With r²SCAN+rVV10, we obtain for a film of cubic BaSe(100) on tetragonal CdZnTe2(100) [zincblende (110)] an interfacial work of separation of 0.334 J/m^2, a shortest film–substrate distance of 2.82 Å and an interfacial dipole of -1.38 eV.